Relaxed structures from a DFT study of an N vacancy near the interface of pseudomorphic Al0.25Ga0.75N on GaN(0001)

They can include metastable forms and reference structures, such as a clean host or a free molecule. Learned potentials proposed many of the starting structures, and made any amorphous part.

A reaction's end (Al20Ga140H2N159, charge +1), relaxed in r2SCAN under constraints:
321
Lattice="12.7344 0 0 0 11.0283 0 0 0 25.7721" pbc="T T T"
N 0.002 1.838 0.713
N 3.186 1.836 0.675
N 6.369 1.838 0.714
N 9.551 1.838 0.668
N 1.593 4.592 0.714
N 4.781 4.593 0.718
N 7.963 4.591 0.708
N 11.149 4.59 0.707
N 0 7.35 0.67
N 9.555 7.35 0.708
N 3.188 7.353 0.721
N 6.371 7.35 0.668
N 1.595 10.105 0.72
N 4.776 10.107 0.716
N 7.963 10.106 0.713
N 11.143 10.104 0.719
Ga 1.598 0.92 1.347
Ga 4.774 0.92 1.347
Ga 7.966 0.92 1.343
Ga 11.137 0.92 1.343
Ga 3.187 3.669 1.346
Ga 9.554 3.669 1.342
Ga 1.588 6.435 1.345
Ga 4.785 6.435 1.347
Ga 7.957 6.433 1.34
Ga 11.149 6.432 1.343
Ga 0.001 9.181 1.348
Ga 6.37 9.182 1.344
Ga 0.002 3.674 1.356
Ga 6.373 3.674 1.355
Ga 3.187 9.19 1.36
Ga 9.551 9.185 1.355
N 1.593 0.919 3.298
N 4.773 0.919 3.298
N 7.961 0.919 3.295
N 11.14 0.919 3.295
N 0 3.675 3.303
N 3.183 3.674 3.297
N 6.368 3.675 3.303
N 9.552 3.674 3.294
N 1.59 6.433 3.296
N 4.777 6.433 3.298
N 7.957 6.433 3.293
N 11.144 6.432 3.295
N 0 9.187 3.299
N 3.183 9.19 3.307
N 6.367 9.187 3.296
N 9.55 9.188 3.303
Ga -0.001 1.836 3.936
Ga 3.183 1.838 3.94
Ga 6.367 1.837 3.936
Ga 9.55 1.838 3.938
Ga 1.592 4.595 3.936
Ga 4.775 4.595 3.936
Ga 7.96 4.595 3.934
Ga 11.142 4.594 3.936
Ga 9.55 7.35 3.934
Ga -0.001 7.351 3.94
Ga 3.183 7.35 3.937
Ga 6.368 7.351 3.938
Ga 1.59 10.109 3.938
Ga 4.776 10.109 3.937
Ga 7.958 10.109 3.934
Ga 11.142 10.109 3.935
N 3.18 1.839 5.892
N 6.364 1.838 5.889
N 9.548 1.839 5.89
N 12.732 1.838 5.89
N 1.589 4.596 5.89
N 4.772 4.596 5.889
N 7.957 4.596 5.888
N 11.14 4.596 5.889
N 3.181 7.352 5.89
N 6.364 7.353 5.89
N 9.549 7.352 5.888
N 12.732 7.353 5.892
N 1.589 10.111 5.891
N 4.773 10.11 5.891
N 7.956 10.11 5.888
N 11.14 10.11 5.889
Ga 1.588 0.92 6.527
Ga 4.772 0.92 6.526
Ga 7.956 0.919 6.524
Ga 11.14 0.92 6.525
Ga 3.18 3.677 6.527
Ga 6.364 3.677 6.524
Ga 9.548 3.677 6.525
Ga 12.732 3.677 6.526
Ga 1.589 6.433 6.526
Ga 4.772 6.434 6.525
Ga 7.956 6.434 6.523
Ga 11.139 6.433 6.525
Ga 3.18 9.191 6.527
Ga 6.364 9.191 6.525
Ga 9.548 9.191 6.523
Ga 12.731 9.191 6.526
N 1.586 0.922 8.483
N 4.769 0.921 8.482
N 7.953 0.921 8.479
N 11.138 0.921 8.48
N 3.177 3.678 8.482
N 6.36 3.678 8.482
N 9.545 3.678 8.48
N 12.729 3.678 8.484
N 1.587 6.434 8.481
N 4.769 6.435 8.481
N 7.954 6.435 8.478
N 11.138 6.435 8.48
N 3.178 9.192 8.484
N 6.361 9.193 8.479
N 9.546 9.193 8.48
N 12.73 9.193 8.481
Ga 3.178 1.841 9.115
Ga 6.361 1.839 9.113
Ga 9.545 1.839 9.11
Ga 12.729 1.839 9.116
Ga 1.587 4.598 9.116
Ga 4.768 4.598 9.115
Ga 7.954 4.598 9.111
Ga 11.136 4.598 9.114
Ga 3.178 7.353 9.115
Ga 6.362 7.354 9.11
Ga 9.545 7.354 9.11
Ga 12.73 7.354 9.111
Ga 1.586 10.113 9.116
Ga 4.771 10.112 9.114
Ga 7.952 10.112 9.112
Ga 11.138 10.112 9.114
N 3.174 1.843 11.073
N 6.359 1.838 11.072
N 9.544 1.839 11.066
N 12.727 1.839 11.077
N 1.586 4.599 11.077
N 4.763 4.599 11.075
N 7.951 4.6 11.068
N 11.133 4.599 11.073
N 3.175 7.353 11.075
N 6.359 7.356 11.064
N 9.542 7.354 11.068
N 12.73 7.356 11.067
N 1.583 10.117 11.076
N 4.77 10.115 11.073
N 7.949 10.114 11.069
N 11.138 10.115 11.073
Ga 1.585 0.925 11.711
Ga 4.766 0.924 11.707
Ga 7.952 0.922 11.703
Ga 11.133 0.923 11.707
Ga 3.174 3.678 11.711
Ga 6.358 3.679 11.692
Ga 9.539 3.676 11.697
Ga 12.726 3.68 11.695
Ga 1.583 6.437 11.708
Ga 4.77 6.438 11.704
Ga 7.949 6.438 11.7
Ga 11.136 6.441 11.697
Ga 3.177 9.194 11.694
Ga 6.36 9.192 11.703
Ga 9.542 9.194 11.691
Ga 12.727 9.192 11.704
N 6.355 3.679 13.642
N 3.175 9.195 13.646
N 9.541 9.196 13.641
N 1.609 0.945 13.683
N 4.732 0.943 13.672
N 7.979 0.94 13.666
N 11.105 0.942 13.677
N 3.168 3.647 13.683
N 9.534 3.641 13.659
N 12.72 3.683 13.654
N 1.553 6.452 13.678
N 4.799 6.456 13.668
N 7.918 6.455 13.663
N 11.164 6.462 13.659
N 6.359 9.159 13.666
N 12.726 9.159 13.668
Al 3.174 1.843 14.274
Ga 6.358 1.842 14.277
Al 9.537 1.841 14.262
Ga 12.721 1.848 14.285
Ga 1.576 4.598 14.285
Ga 4.769 4.601 14.277
Ga 7.946 4.6 14.271
Ga 11.116 4.608 14.251
Ga 3.18 7.357 14.275
Al 6.361 7.357 14.264
Ga 9.539 7.358 14.271
Al 12.724 7.357 14.263
Ga 1.583 10.111 14.277
Ga 4.769 10.114 14.277
Ga 7.95 10.114 14.277
Ga 11.133 10.109 14.275
N 3.17 1.845 16.179
N 9.539 1.838 16.16
N 6.358 1.877 16.238
N 4.797 4.583 16.239
N 7.912 4.582 16.229
N 11.125 4.603 16.207
N 3.18 7.392 16.238
N 6.361 7.357 16.162
N 9.538 7.394 16.229
N 12.728 7.357 16.162
N 1.613 10.095 16.24
N 4.74 10.098 16.238
N 7.981 10.095 16.237
N 11.104 10.091 16.239
N 12.716 1.898 16.279
N 1.529 4.578 16.28
Ga 1.586 0.922 16.831
Ga 4.766 0.926 16.839
Ga 7.953 0.922 16.84
Ga 11.114 0.918 16.824
Ga 3.179 3.679 16.832
Al 6.362 3.678 16.831
Ga 9.523 3.669 16.833
Al 12.658 3.717 16.801
Ga 4.782 6.442 16.836
Ga 7.946 6.438 16.835
Ga 1.581 6.454 16.824
Ga 11.132 6.456 16.834
Al 3.183 9.198 16.825
Ga 6.362 9.187 16.839
Al 9.537 9.189 16.83
Ga 12.726 9.186 16.838
N 6.394 3.671 18.724
N 3.205 9.201 18.721
N 9.532 9.165 18.725
N 1.627 0.893 18.797
N 4.74 0.948 18.8
N 7.988 0.93 18.799
N 11.069 0.889 18.791
N 9.556 3.626 18.784
N 3.231 3.66 18.797
N 7.926 6.444 18.793
N 11.181 6.45 18.786
N 1.583 6.508 18.792
N 4.822 6.456 18.8
N 12.732 9.145 18.802
N 6.366 9.153 18.799
Ga 11.26 4.522 19.28
Al 3.192 1.835 19.412
Ga 6.373 1.844 19.407
Al 9.533 1.839 19.407
H 0.686 3.281 19.352
Ga 4.854 4.6 19.41
Ga 7.981 4.59 19.404
Ga 9.55 7.329 19.405
Al 12.722 7.348 19.41
Ga 3.238 7.406 19.416
Al 6.383 7.356 19.406
Ga 11.102 10.037 19.413
Ga 1.617 10.052 19.412
Ga 4.786 10.12 19.41
Ga 7.961 10.101 19.409
Ga 12.692 1.503 19.511
Ga 1.874 4.798 19.515
H 1.253 2.942 19.806
N 3.178 1.841 21.298
N 9.551 1.828 21.292
N 11.208 4.555 21.303
N 0.008 7.351 21.294
N 6.376 7.35 21.294
N 12.717 1.832 21.394
N 6.369 1.875 21.363
N 1.591 4.611 21.395
N 4.824 4.576 21.365
N 7.941 4.57 21.359
N 3.197 7.395 21.368
N 9.559 7.376 21.359
N 1.63 10.081 21.367
N 4.747 10.093 21.365
N 7.996 10.084 21.365
N 11.107 10.076 21.365
Ga 9.575 3.668 21.948
Ga 11.157 6.412 21.949
Ga 1.619 0.902 22.004
Ga 4.777 0.922 21.979
Ga 7.963 0.917 21.976
Ga 11.099 0.897 22.011
Al 0.003 3.674 21.966
Ga 3.218 3.661 22.004
Al 6.386 3.672 21.977
Ga 4.798 6.438 21.983
Ga 7.96 6.429 21.973
Ga 1.591 6.477 22.014
Al 3.196 9.193 21.986
Ga 6.373 9.179 21.977
Al 9.547 9.172 21.978
Ga 12.732 9.177 21.983
N 1.633 0.933 23.94
N 4.743 0.938 23.929
N 7.996 0.935 23.927
N 11.106 0.93 23.945
N 3.193 3.633 23.94
N 9.563 3.632 23.91
N 0.012 3.669 23.851
N 6.375 3.673 23.865
N 7.929 6.449 23.925
N 11.185 6.442 23.91
N 1.564 6.458 23.947
N 4.815 6.451 23.931
N 0.002 9.147 23.931
N 6.37 9.147 23.928
N 3.188 9.189 23.87
N 9.554 9.183 23.865
Ga 0.002 1.838 24.541
Ga 6.372 1.84 24.539
Al 9.549 1.839 24.547
Ga 1.593 4.59 24.542
Ga 4.793 4.593 24.546
Ga 7.967 4.588 24.53
Ga 11.153 4.587 24.53
Al 6.375 7.35 24.546
Ga 9.558 7.346 24.531
Al 12.732 7.348 24.549
Ga 1.599 10.098 24.548
Ga 4.778 10.106 24.541
Ga 7.967 10.103 24.538
Ga 11.137 10.096 24.548
Al 3.191 1.833 24.557
Ga 3.195 7.358 24.55

A reaction's end (Al20Ga140H2N159, charge +1), relaxed in r2SCAN:
321
Lattice="12.7344 0 0 0 11.0283 0 0 0 25.7721" pbc="T T T"
N 0.006 1.836 0.715
N 3.192 1.832 0.68
N 6.374 1.836 0.716
N 9.556 1.837 0.668
N 1.596 4.589 0.716
N 4.785 4.591 0.721
N 7.966 4.59 0.711
N 11.151 4.59 0.713
N 0.002 7.347 0.67
N 3.19 7.349 0.721
N 6.374 7.348 0.669
N 9.558 7.349 0.71
N 1.598 10.101 0.722
N 4.78 10.104 0.717
N 7.967 10.105 0.714
N 11.146 10.103 0.719
Ga 1.602 0.917 1.347
Ga 4.778 0.917 1.349
Ga 7.97 0.918 1.344
Ga 11.142 0.919 1.343
Ga 3.19 3.666 1.347
Ga 9.557 3.667 1.345
Ga 1.591 6.431 1.345
Ga 4.788 6.433 1.348
Ga 7.96 6.432 1.341
Ga 11.152 6.431 1.345
Ga 0.004 9.178 1.348
Ga 6.373 9.18 1.344
Ga 0.006 3.672 1.357
Ga 6.375 3.672 1.356
Ga 3.19 9.186 1.36
Ga 9.555 9.185 1.355
N 1.595 0.918 3.299
N 4.776 0.918 3.3
N 7.963 0.918 3.296
N 11.142 0.919 3.296
N 0.001 3.674 3.305
N 3.185 3.672 3.299
N 6.37 3.674 3.304
N 9.553 3.673 3.296
N 1.591 6.432 3.297
N 4.779 6.433 3.299
N 7.959 6.432 3.294
N 11.145 6.432 3.297
N 0.001 9.185 3.299
N 3.185 9.188 3.307
N 6.369 9.186 3.296
N 9.552 9.188 3.303
Ga 0.001 1.835 3.936
Ga 3.185 1.836 3.94
Ga 6.369 1.836 3.936
Ga 9.552 1.837 3.938
Ga 1.594 4.594 3.936
Ga 4.776 4.594 3.936
Ga 7.961 4.594 3.935
Ga 11.143 4.594 3.936
Ga 0.001 7.35 3.94
Ga 3.185 7.349 3.936
Ga 9.552 7.35 3.935
Ga 6.369 7.351 3.938
Ga 1.592 10.108 3.937
Ga 4.778 10.108 3.937
Ga 7.959 10.108 3.934
Ga 11.144 10.108 3.934
N 3.181 1.839 5.892
N 6.364 1.838 5.889
N 9.548 1.839 5.891
N 12.732 1.839 5.89
N 1.589 4.596 5.89
N 4.772 4.596 5.889
N 7.956 4.596 5.889
N 11.14 4.596 5.89
N 3.18 7.353 5.89
N 6.364 7.353 5.89
N 9.548 7.353 5.888
N 12.732 7.353 5.892
N 1.589 10.111 5.891
N 4.773 10.11 5.891
N 7.956 10.11 5.888
N 11.14 10.111 5.888
Ga 1.589 0.92 6.526
Ga 4.772 0.92 6.525
Ga 7.955 0.92 6.523
Ga 11.14 0.92 6.524
Ga 3.18 3.677 6.526
Ga 6.363 3.677 6.523
Ga 9.547 3.678 6.524
Ga 12.731 3.677 6.526
Ga 1.589 6.434 6.525
Ga 4.772 6.434 6.524
Ga 7.955 6.435 6.522
Ga 11.139 6.434 6.524
Ga 3.18 9.191 6.526
Ga 6.364 9.192 6.524
Ga 9.548 9.192 6.522
Ga 12.731 9.192 6.524
N 1.585 0.923 8.483
N 4.768 0.922 8.481
N 7.951 0.922 8.477
N 11.137 0.922 8.479
N 3.175 3.679 8.482
N 6.358 3.679 8.48
N 9.543 3.68 8.48
N 12.727 3.679 8.484
N 1.586 6.435 8.481
N 4.767 6.436 8.479
N 7.95 6.438 8.476
N 11.135 6.437 8.48
N 3.176 9.193 8.484
N 6.36 9.194 8.479
N 9.544 9.196 8.479
N 12.728 9.195 8.479
Ga 3.177 1.841 9.113
Ga 6.359 1.84 9.112
Ga 9.543 1.839 9.106
Ga 12.727 1.84 9.115
Ga 1.585 4.599 9.115
Ga 4.766 4.599 9.113
Ga 7.949 4.601 9.107
Ga 11.134 4.6 9.112
Ga 3.177 7.354 9.114
Ga 6.359 7.356 9.109
Ga 9.541 7.357 9.107
Ga 12.729 7.358 9.107
Ga 1.584 10.114 9.115
Ga 4.769 10.113 9.114
Ga 7.95 10.114 9.112
Ga 11.137 10.114 9.112
N 3.173 1.843 11.071
N 6.356 1.84 11.07
N 9.54 1.838 11.061
N 12.725 1.842 11.077
N 1.582 4.602 11.076
N 4.759 4.602 11.072
N 7.943 4.604 11.063
N 11.127 4.604 11.074
N 3.172 7.355 11.073
N 6.354 7.358 11.065
N 9.535 7.361 11.064
N 12.728 7.362 11.062
N 1.581 10.117 11.076
N 4.767 10.116 11.073
N 7.945 10.117 11.07
N 11.136 10.117 11.072
Ga 1.584 0.925 11.708
Ga 4.764 0.924 11.707
Ga 7.948 0.925 11.703
Ga 11.13 0.925 11.703
Ga 3.172 3.679 11.706
Ga 6.352 3.681 11.69
Ga 9.528 3.676 11.685
Ga 12.722 3.682 11.692
Ga 1.579 6.441 11.703
Ga 4.765 6.44 11.705
Ga 7.944 6.442 11.698
Ga 11.131 6.453 11.686
Ga 3.174 9.195 11.697
Ga 6.356 9.194 11.704
Ga 9.539 9.2 11.691
Ga 12.725 9.196 11.706
N 9.515 3.64 13.643
N 6.345 3.681 13.64
N 11.156 6.483 13.644
N 3.171 9.194 13.649
N 9.538 9.208 13.642
N 1.609 0.945 13.678
N 4.731 0.942 13.671
N 7.976 0.945 13.667
N 11.101 0.946 13.672
N 3.165 3.646 13.676
N 12.711 3.688 13.658
N 1.547 6.456 13.673
N 4.791 6.457 13.67
N 7.912 6.461 13.661
N 6.355 9.162 13.668
N 12.723 9.164 13.672
Ga 11.087 4.628 14.203
Al 3.174 1.842 14.273
Ga 6.354 1.844 14.278
Al 9.535 1.845 14.261
Ga 12.721 1.841 14.27
Ga 1.581 4.605 14.269
Ga 4.761 4.603 14.279
Ga 7.933 4.605 14.266
Ga 3.171 7.357 14.283
Al 6.352 7.361 14.266
Ga 9.529 7.372 14.268
Al 12.721 7.362 14.263
Ga 1.582 10.113 14.283
Ga 4.764 10.114 14.282
Ga 7.944 10.119 14.278
Ga 11.131 10.118 14.282
N 11.081 4.633 16.141
N 3.176 1.84 16.172
N 9.546 1.847 16.164
N 6.358 1.878 16.239
N 4.784 4.58 16.239
N 7.896 4.591 16.225
N 3.163 7.38 16.248
N 6.349 7.359 16.163
N 9.524 7.416 16.228
N 12.724 7.356 16.166
N 1.614 10.097 16.244
N 4.733 10.091 16.242
N 7.978 10.104 16.238
N 11.109 10.11 16.249
N 12.724 1.906 16.269
N 1.526 4.572 16.266
Al 12.63 3.738 16.635
Ga 1.599 0.924 16.846
Ga 4.768 0.919 16.844
Ga 7.957 0.93 16.841
Ga 11.131 0.939 16.849
Ga 3.175 3.665 16.844
Al 6.349 3.679 16.831
Ga 9.508 3.683 16.81
Ga 1.568 6.434 16.849
Ga 4.771 6.438 16.843
Ga 7.936 6.449 16.833
Ga 11.115 6.471 16.812
Al 3.177 9.186 16.837
Ga 6.36 9.189 16.842
Al 9.539 9.213 16.834
Ga 12.729 9.189 16.844
H 12.125 4.056 18.275
N 6.378 3.667 18.724
N 3.196 9.152 18.732
N 9.555 9.222 18.728
N 1.683 0.872 18.803
N 4.766 0.92 18.803
N 8.014 0.944 18.8
N 11.165 0.983 18.816
N 3.254 3.614 18.801
N 9.508 3.641 18.776
N 1.539 6.381 18.817
N 4.813 6.442 18.804
N 7.922 6.46 18.794
N 11.143 6.503 18.778
N 0.009 9.136 18.805
N 6.376 9.151 18.801
H 0.714 3.253 19.282
Al 3.221 1.812 19.418
Ga 6.385 1.838 19.409
Al 9.565 1.849 19.411
Ga 4.827 4.588 19.416
Ga 7.93 4.602 19.406
Ga 11.007 4.68 19.362
Ga 3.194 7.335 19.418
Al 12.727 7.336 19.413
Al 6.367 7.356 19.407
Ga 9.524 7.397 19.406
Ga 1.625 10.051 19.419
Ga 4.779 10.09 19.412
Ga 7.964 10.118 19.411
Ga 11.149 10.102 19.414
Ga 0.099 1.685 19.515
Ga 1.764 4.582 19.514
N 3.197 1.828 21.305
N 9.567 1.831 21.294
N 11.213 4.556 21.292
N 0.012 7.342 21.296
N 6.375 7.346 21.295
N 0.018 1.835 21.424
N 6.381 1.871 21.365
N 1.6 4.577 21.422
N 4.829 4.568 21.372
N 7.943 4.572 21.361
N 3.193 7.378 21.369
N 9.56 7.384 21.36
N 1.638 10.072 21.373
N 4.751 10.08 21.367
N 8.001 10.086 21.366
N 11.119 10.082 21.365
Ga 1.636 0.894 22.013
Ga 4.789 0.911 21.981
Ga 7.976 0.917 21.977
Ga 11.132 0.904 22.001
Ga 3.225 3.647 22.013
Al 0.025 3.659 21.972
Al 6.387 3.668 21.982
Ga 9.566 3.658 21.964
Ga 1.597 6.447 22.003
Ga 4.796 6.429 21.983
Ga 7.959 6.433 21.976
Ga 11.162 6.431 21.965
Ga 0.008 9.174 21.982
Al 3.199 9.177 21.984
Ga 6.378 9.176 21.978
Al 9.557 9.184 21.977
N 4.753 0.932 23.932
N 8.005 0.935 23.928
N 11.114 0.93 23.942
N 9.568 3.633 23.914
N 0.007 3.67 23.858
N 6.38 3.67 23.868
N 4.819 6.446 23.933
N 7.933 6.448 23.926
N 11.186 6.44 23.914
N 1.566 6.45 23.944
N 0.007 9.142 23.932
N 6.377 9.144 23.93
N 3.194 9.181 23.871
N 9.56 9.183 23.865
N 1.643 0.928 23.951
N 3.2 3.625 23.95
Ga 0.009 1.836 24.541
Ga 6.378 1.836 24.541
Al 9.558 1.835 24.548
Ga 1.597 4.585 24.542
Ga 4.796 4.589 24.549
Ga 7.968 4.588 24.535
Ga 11.158 4.586 24.54
Al 0.005 7.345 24.549
Al 6.377 7.347 24.547
Ga 9.559 7.349 24.534
Ga 3.196 7.351 24.548
Ga 1.605 10.092 24.55
Ga 4.782 10.1 24.542
Ga 7.972 10.102 24.538
Ga 11.145 10.097 24.546
Al 3.2 1.827 24.563

A reaction's end (Al20Ga140H2N159, charge +1), relaxed in HSE06:
321
Lattice="12.7344 0 0 0 11.0283 0 0 0 25.7721" pbc="T T T"
N 0 1.839 0.725
N 3.185 1.838 0.679
N 6.367 1.841 0.716
N 9.549 1.838 0.681
N 1.59 4.594 0.722
N 4.777 4.594 0.717
N 7.955 4.595 0.721
N 11.142 4.595 0.725
N 0 7.353 0.68
N 3.184 7.354 0.718
N 6.366 7.352 0.671
N 9.548 7.356 0.722
N 1.594 10.107 0.723
N 4.773 10.108 0.715
N 7.96 10.109 0.716
N 11.14 10.107 0.723
Ga 1.598 0.921 1.347
Ga 4.771 0.921 1.344
Ga 7.961 0.921 1.345
Ga 11.137 0.921 1.348
Ga 3.184 3.671 1.346
Ga 9.548 3.671 1.348
Ga 1.588 6.436 1.346
Ga 4.78 6.436 1.343
Ga 7.951 6.437 1.345
Ga 11.146 6.437 1.347
Ga 0 9.185 1.35
Ga 6.366 9.184 1.341
Ga 0 3.676 1.36
Ga 6.365 3.676 1.357
Ga 3.185 9.189 1.358
Ga 9.548 9.191 1.359
N 1.593 0.92 3.301
N 4.773 0.919 3.298
N 7.959 0.92 3.299
N 11.139 0.92 3.302
N 3.183 3.674 3.3
N 6.365 3.676 3.306
N 9.549 3.674 3.301
N 12.733 3.676 3.309
N 1.589 6.434 3.3
N 4.776 6.434 3.297
N 7.955 6.434 3.299
N 11.143 6.434 3.301
N -0.001 9.188 3.303
N 3.183 9.19 3.307
N 6.366 9.188 3.295
N 9.549 9.19 3.308
Ga -0.001 1.837 3.936
Ga 3.183 1.838 3.938
Ga 6.366 1.837 3.934
Ga 9.549 1.838 3.939
Ga 1.592 4.595 3.936
Ga 4.773 4.596 3.934
Ga 7.958 4.596 3.935
Ga 11.14 4.595 3.936
Ga -0.001 7.351 3.939
Ga 3.183 7.351 3.934
Ga 6.365 7.353 3.936
Ga 9.549 7.351 3.935
Ga 1.591 10.11 3.935
Ga 4.776 10.109 3.933
Ga 7.955 10.109 3.934
Ga 11.142 10.11 3.936
N -0.001 1.838 5.893
N 3.182 1.838 5.894
N 6.365 1.837 5.889
N 9.549 1.838 5.894
N 1.59 4.594 5.892
N 4.773 4.595 5.89
N 7.957 4.595 5.891
N 11.141 4.595 5.893
N 3.182 7.351 5.89
N 6.365 7.353 5.89
N 9.549 7.351 5.891
N 12.733 7.35 5.894
N 1.591 10.11 5.891
N 4.775 10.109 5.889
N 7.956 10.109 5.889
N 11.141 10.11 5.891
Ga 1.59 0.919 6.524
Ga 4.775 0.917 6.521
Ga 7.955 0.918 6.521
Ga 11.142 0.919 6.523
Ga 3.182 3.677 6.523
Ga 6.365 3.675 6.521
Ga 9.549 3.677 6.523
Ga 12.733 3.676 6.525
Ga 1.592 6.432 6.523
Ga 4.774 6.433 6.522
Ga 7.956 6.433 6.521
Ga 11.14 6.432 6.524
Ga 3.184 9.189 6.521
Ga 6.365 9.19 6.523
Ga 9.548 9.19 6.52
Ga 12.733 9.19 6.519
N 1.589 0.918 8.483
N 4.776 0.917 8.478
N 7.954 0.917 8.477
N 11.142 0.919 8.482
N 3.181 3.677 8.482
N 6.364 3.674 8.48
N 9.548 3.677 8.482
N 12.732 3.676 8.488
N 1.591 6.43 8.482
N 4.774 6.433 8.479
N 7.954 6.433 8.477
N 11.139 6.432 8.483
N 3.184 9.189 8.48
N 6.365 9.19 8.48
N 9.546 9.191 8.479
N 12.732 9.19 8.475
Ga 3.186 1.837 9.102
Ga 6.365 1.836 9.111
Ga 9.545 1.836 9.101
Ga 12.733 1.837 9.113
Ga 1.59 4.594 9.114
Ga 4.774 4.596 9.109
Ga 7.954 4.597 9.107
Ga 11.139 4.595 9.114
Ga -0.001 7.353 9.101
Ga 3.184 7.35 9.109
Ga 6.364 7.353 9.11
Ga 9.544 7.352 9.105
Ga 1.59 10.105 9.104
Ga 4.775 10.109 9.111
Ga 7.954 10.11 9.111
Ga 11.141 10.106 9.105
N -0.001 1.835 11.083
N 3.189 1.837 11.058
N 6.365 1.836 11.072
N 9.543 1.835 11.056
N 1.589 4.594 11.084
N 4.772 4.598 11.069
N 7.952 4.599 11.066
N 11.138 4.596 11.084
N 3.185 7.348 11.069
N 0.001 7.356 11.057
N 6.363 7.352 11.068
N 9.54 7.353 11.063
N 1.591 10.102 11.063
N 4.777 10.109 11.072
N 7.952 10.111 11.071
N 11.142 10.104 11.064
Ga 1.607 0.909 11.68
Ga 4.776 0.917 11.704
Ga 7.955 0.918 11.704
Ga 11.127 0.911 11.683
Ga 3.189 3.669 11.693
Ga 6.362 3.675 11.692
Ga 9.533 3.668 11.683
Ga 12.731 3.675 11.698
Ga 1.589 6.442 11.692
Ga 4.776 6.433 11.706
Ga 7.951 6.435 11.702
Ga 11.139 6.451 11.68
Ga -0.001 9.19 11.698
Ga 3.185 9.187 11.691
Ga 6.365 9.187 11.707
Ga 9.544 9.191 11.689
N 1.645 0.917 13.639
N 11.095 0.921 13.645
N 9.525 3.636 13.646
N 6.359 3.674 13.646
N 11.164 6.481 13.639
N 3.188 9.184 13.645
N 9.542 9.193 13.642
N 4.749 0.933 13.669
N 7.987 0.938 13.671
N 3.19 3.635 13.66
N 12.726 3.672 13.699
N 4.802 6.447 13.673
N 1.56 6.46 13.659
N 7.924 6.45 13.669
N 0 9.159 13.665
N 6.366 9.155 13.671
Ga 0.007 1.768 14.19
Ga 1.627 4.615 14.228
Ga 11.083 4.637 14.19
Al 3.19 1.832 14.263
Ga 6.366 1.839 14.285
Al 9.547 1.837 14.261
Ga 4.778 4.593 14.287
Ga 7.941 4.596 14.278
Ga 3.187 7.354 14.286
Al 6.362 7.353 14.271
Ga 9.537 7.364 14.278
Al 12.731 7.358 14.26
Ga 1.601 10.096 14.278
Ga 4.775 10.106 14.284
Ga 7.955 10.112 14.284
Ga 11.134 10.098 14.275
N 0.023 1.811 16.147
N 11.126 4.628 16.146
N 3.185 1.835 16.163
N 9.566 1.848 16.167
N 6.37 1.873 16.245
N 1.551 4.571 16.222
N 4.789 4.571 16.248
N 7.916 4.582 16.243
N 3.171 7.373 16.247
N 6.36 7.352 16.169
N 9.543 7.395 16.241
N 12.731 7.351 16.161
N 1.626 10.083 16.24
N 4.742 10.088 16.245
N 7.989 10.098 16.244
N 11.113 10.087 16.24
Al 12.691 3.652 16.326
Ga 1.612 0.911 16.829
Ga 4.772 0.919 16.846
Ga 7.971 0.929 16.846
Ga 11.147 0.909 16.829
Al 6.356 3.675 16.845
Ga 9.537 3.687 16.828
Ga 4.776 6.433 16.849
Ga 7.944 6.444 16.845
Ga 11.143 6.453 16.828
Ga 0.003 9.179 16.843
Al 3.185 9.179 16.843
Ga 6.366 9.184 16.847
Al 9.547 9.196 16.841
Ga 3.171 3.656 16.856
Ga 1.57 6.43 16.855
H 11.533 2.99 17.66
H 12.077 3.3 18.132
N 6.365 3.68 18.739
N 3.182 9.176 18.737
N 9.561 9.205 18.736
N 1.629 0.94 18.796
N 4.746 0.938 18.805
N 8.014 0.954 18.805
N 11.161 0.97 18.809
N 3.145 3.638 18.809
N 9.594 3.667 18.808
N 1.538 6.412 18.809
N 4.804 6.449 18.805
N 7.928 6.458 18.804
N 11.179 6.453 18.796
N 0.004 9.149 18.803
N 6.372 9.157 18.805
Al 3.192 1.841 19.416
Ga 6.374 1.847 19.413
Al 9.573 1.852 19.417
Ga 1.477 4.524 19.44
Ga 4.762 4.592 19.414
Ga 7.946 4.601 19.416
Al 0.006 7.35 19.417
Ga 3.173 7.335 19.415
Al 6.362 7.355 19.411
Ga 9.54 7.378 19.415
Ga 1.607 10.088 19.415
Ga 4.769 10.101 19.413
Ga 7.968 10.116 19.412
Ga 11.148 10.108 19.418
Ga 0.056 1.784 19.524
Ga 11.107 4.672 19.526
N 3.184 1.836 21.303
N 9.559 1.843 21.303
N 6.367 7.352 21.299
N 12.732 7.354 21.304
N 0.007 1.864 21.432
N 6.37 1.876 21.367
N 1.558 4.576 21.402
N 4.804 4.574 21.368
N 7.928 4.577 21.369
N 11.167 4.588 21.431
N 3.18 7.386 21.368
N 9.552 7.393 21.369
N 1.626 10.091 21.369
N 4.743 10.089 21.368
N 7.993 10.094 21.367
N 11.113 10.094 21.371
Ga 1.625 0.911 22.012
Ga 4.773 0.922 21.978
Ga 7.966 0.925 21.978
Ga 11.122 0.915 22.007
Al 0.007 3.68 22.01
Ga 3.186 3.666 21.987
Al 6.363 3.676 21.977
Ga 9.533 3.661 22.007
Ga 1.585 6.439 21.988
Ga 4.782 6.436 21.978
Ga 7.949 6.44 21.981
Ga 11.15 6.467 22.013
Ga 0.003 9.184 21.985
Al 3.187 9.185 21.978
Ga 6.367 9.182 21.977
Al 9.549 9.194 21.98
N 4.742 0.939 23.931
N 7.994 0.94 23.931
N 11.105 0.937 23.949
N 3.184 3.635 23.939
N 9.547 3.636 23.948
N 6.367 3.677 23.868
N 12.731 3.675 23.891
N 1.556 6.455 23.939
N 4.809 6.453 23.93
N 7.925 6.454 23.932
N 0 9.152 23.936
N 3.184 9.189 23.869
N 6.368 9.151 23.929
N 9.551 9.191 23.87
N 1.631 0.936 23.951
N 11.175 6.459 23.952
Ga 6.367 1.844 24.538
Ga 1.59 4.594 24.547
Ga 4.78 4.593 24.54
Ga 7.949 4.595 24.546
Ga 3.185 7.357 24.541
Al 6.366 7.353 24.546
Ga 9.545 7.362 24.548
Ga 1.599 10.101 24.549
Ga 4.771 10.106 24.538
Ga 7.962 10.108 24.539
Ga 11.137 10.103 24.549
Ga 0.001 1.841 24.552
Al 3.189 1.839 24.557
Al 9.547 1.837 24.561
Ga 11.144 4.594 24.552
Al 0.003 7.355 24.56
